{"compound": "amorphous InGaZnO4 generated with a cooling rate of 270 K/ps", "system": "Zn atom (bonded to 4 O at 1.92 to 2.00 Å), sample 7, generated by quenching, no defect introduced", "method": "r2SCAN with semicore states", "remark": "such values missed their lab check; a learned potential made the glass; the sign means little, as η is near 1", "quadrupole coupling C_Q of ⁶⁷Zn [MHz]": -14.4}